## α-alumina (space group R$\bar{3}$c), pair made of substitutional yttrium on the aluminum site and substitutional carbon on the aluminum site (YAl–CAl), charge +2, spin 1/2, about C1 symmetry, nucleus: Al with 5 O at 1.80 to 1.95 Å, 1.85 Å from the atom with the most spin
HSE06 hybrid DFT results
remark: the isotropic part lacks core polarization
principal ²⁷Al hyperfine value (smallest in size): -15.1 MHz
principal ²⁷Al hyperfine value (middle in size): -17.6 MHz
principal ²⁷Al hyperfine value (largest in size): -18.0 MHz

## wurtzite aluminum nitride, pair made of substitutional calcium on the aluminum site and substitutional calcium on the aluminum site (CaAl–CaAl), charge -1, spin 1/2, about Cs symmetry, nucleus: Al with 4 N at 1.87 to 1.90 Å, 4.5 Å from the atom with the most spin, mean of 2 alike
HSE06 hybrid DFT results
remark: the isotropic part lacks core polarization
principal ²⁷Al hyperfine value (smallest in size): 1.70 MHz
principal ²⁷Al hyperfine value (middle in size): 1.75 MHz
principal ²⁷Al hyperfine value (largest in size): 5.59 MHz